Simulation summary

formula  symmetry  system  theory  remark  result
Sn3Ge4  P-1  neutral Sn vacancy (site 3 of 3), 28-atom cell  optPBE-vdW  -  electronic density of states near the Fermi level (within about 0.4 eV) 0.262 states/eV per atom
NiAu3As8  R-3  neutral V_Au defect, supercell of 24 atoms  optB88-vdW  -  electronic density of states near the Fermi level (within about 0.4 eV) 0.398 states/eV per atom
Ag5Cu2Al7  P-6m2  Si_Al defect (site 1 of 4), Si doping level: 14.3%  optPBE-vdW  doubtful: the cells may differ in a second way, such as a distortion that only some of them made, so their differences needn't come from the stated change  electronic density of states near the Fermi level (within about 0.4 eV) 0.276 states/eV per atom
Gd3AlO  C222  Pb substituting for Al, 1 in 6  DFT (PBEsol)  -  electronic density of states near the Fermi level (within about 0.4 eV) 1.150 states/eV per atom; total magnetic moment per cell 0.037 μ_B; largest on-site spin moment 6.921 μ_B
manganese monoboride  I4_1/amd  -  r2SCAN meta-GGA  -  electronic density of states near the Fermi level (within about 0.4 eV) 0.367 states/eV per atom; spin polarization ratio near the Fermi energy 10.35 %; largest on-site spin moment 2.264 μ_B
SrPdPO5  C2/c  Ag_Pd defect, site fraction 1/4  r2SCAN-L  doubtful: a missing or small moment may come from starting with too little spin, or none  electronic density of states near the Fermi level (within about 0.4 eV) 0.293 states/eV per atom
Ni6Ga8Al  R-3  -  r2SCAN+rVV10  -  electronic density of states near the Fermi level (within about 0.4 eV) 0.262 states/eV per atom
La6RhCo2  P-31m  Y_La defect, site fraction 1/18  HSE06 hybrid DFT  -  electronic density of states near the Fermi level (within about 0.4 eV) 0.706 states/eV per atom
V5Rh4Pd  P4/mmm  Ti_V defect (site 1 of 3), Ti doping level: 10%  DFT-LDA  -  electronic density of states near the Fermi level (within about 0.4 eV) 1.128 states/eV per atom
HfNb3C4  Cmmm  Sc substituting for Nb (site 1 of 2), 1 in 12  r2SCAN meta-GGA  -  electronic density of states near the Fermi level (within about 0.4 eV) 0.301 states/eV per atom
Ba4MgAg2  P6_3/mmc  -  SOGGA  -  electronic density of states near the Fermi level (within about 0.4 eV) 0.975 states/eV per atom
ordered Sn0.125Ge0.875  Imm2  neutral Ge_Sn defect, supercell of 32 atoms  HSE06 hybrid DFT  -  electronic density of states near the Fermi level (within about 0.4 eV) 0.029 states/eV per atom
Nb4Mo5  P-3m1  -  HSE06 hybrid DFT  -  electronic density of states near the Fermi level (within about 0.4 eV) 0.461 states/eV per atom
Co2AuTe4  I41/amd  -  EV93  -  electronic density of states near the Fermi level (within about 0.4 eV) 0.404 states/eV per atom
TiV2Ir  P4_2/mmc  -  DFT-LDA  -  electronic density of states near the Fermi level (within about 0.4 eV) 0.871 states/eV per atom
PtAu4Ag  Cmc2_1  neutral Ag_Pt defect, supercell of 36 atoms  HSE06 hybrid DFT  -  electronic density of states near the Fermi level (within about 0.4 eV) 0.260 states/eV per atom
Hf3ZrS7Te  P3m1  As substituting for S (site 4 of 7), 1 in 28  HISS  -  electronic density of states near the Fermi level (within about 0.4 eV) 0.119 states/eV per atom
Mn3CuSn2S8  R3m  neutral Mn_Sn defect (6-fold site), supercell of 28 atoms  DFT (PBEsol)  -  electronic density of states near the Fermi level (within about 0.4 eV) 0.543 states/eV per atom; spin polarization ratio near the Fermi energy -14.74 %; total magnetic moment per cell 8.898 μ_B; largest on-site spin moment 1.829 μ_B
MgRh4NiIn2  P4/mmm  neutral Rh_Ni defect, supercell of 32 atoms  DFT (PBEsol)  -  electronic density of states near the Fermi level (within about 0.4 eV) 0.789 states/eV per atom; spin polarization ratio near the Fermi energy -23.43 %; total magnetic moment per cell 6.417 μ_B; largest on-site spin moment 0.914 μ_B
Ti5Nb3N8  P-1  Mo substituting for Nb (site 1 of 2), 1 in 6  DFT (PBEsol)  -  electronic density of states near the Fermi level (within about 0.4 eV) 0.443 states/eV per atom
ytterbium dialuminide  Fd-3m  Cd_Al defect, site fraction 1/16  r2SCAN meta-GGA  doubtful  electronic density of states near the Fermi level (within about 0.4 eV) 3.158 states/eV per atom
Fe2CoPt  I-4m2  neutral Co_Pt defect, supercell of 36 atoms  N12  -  electronic density of states near the Fermi level (within about 0.4 eV) 1.071 states/eV per atom; spin polarization ratio near the Fermi energy -54.68 %; total magnetic moment per cell 66.89 μ_B; largest on-site spin moment 2.694 μ_B
Zr4InC2Se  P-6m2  neutral V_C defect, supercell of 32 atoms  r2SCAN meta-GGA  -  electronic density of states near the Fermi level (within about 0.4 eV) 0.356 states/eV per atom
L12 Pt3Sn  Pm-3m  Sb substituting for Sn, 1 in 8  r2SCAN+SOC  -  electronic density of states near the Fermi level (within about 0.4 eV) 0.307 states/eV per atom
VNi2Ga  P63/mmc  neutral N interstitial, 32-atom cell  BEEF-vdW  -  electronic density of states near the Fermi level (within about 0.4 eV) 0.759 states/eV per atom
Ba2Ir3O9  I23  Sb_Ir defect, site fraction 1/6  vdW-DF  -  electronic density of states near the Fermi level (within about 0.4 eV) 0.490 states/eV per atom
Ir3CoSi2  Pmc2_1  neutral V_Ir defect (next to 8 Ir and 5 Si), supercell of 24 atoms  r2SCAN+rVV10  -  electronic density of states near the Fermi level (within about 0.4 eV) 0.529 states/eV per atom; spin polarization ratio near the Fermi energy -13.93 %; total magnetic moment per cell 6.094 μ_B; largest on-site spin moment 1.620 μ_B
Be12Au  I4/mmm  Cd_Au defect, site fraction 1/4  DFT (PBEsol)  -  electronic density of states near the Fermi level (within about 0.4 eV) 0.251 states/eV per atom
Ni9ZnSb2  P4/mmm  Sn substituting for Zn, 1 in 4  r2SCAN+rVV10  -  electronic density of states near the Fermi level (within about 0.4 eV) 0.641 states/eV per atom; spin polarization ratio near the Fermi energy -11.49 %; total magnetic moment per cell 1.885 μ_B; largest on-site spin moment 0.252 μ_B
Au5Sn2Sb2  C2/m  neutral V_Sn defect, supercell of 27 atoms  HSE06 hybrid DFT  -  electronic density of states near the Fermi level (within about 0.4 eV) 0.334 states/eV per atom
Cs2TaCl4I2  I4/mmm  -  r2SCAN-L  doubtful: a missing or small moment may come from starting with too little spin, or none  electronic density of states near the Fermi level (within about 0.4 eV) 0.765 states/eV per atom
Ag7InSn2  C2/m  -  r2SCAN meta-GGA  -  electronic density of states near the Fermi level (within about 0.4 eV) 0.291 states/eV per atom; Voigt–Reuss–Hill shear modulus 19.91 GPa; isotropic Young's modulus in the Voigt–Reuss–Hill (VRH) scheme 55.31 GPa; enthalpy of mixing ΔH_mix from the C2/m end members Ag7Sn3 and Ag7In3 3.526 meV per atom; VRH Poisson's ratio 0.389; polycrystalline longitudinal sound velocity 3.389 km/s